First-principles data

ordered ReTe₁.₅S₀.₅ [#2]
functional: r2SCAN+rVV10
E_f: -0.17 eV atom⁻¹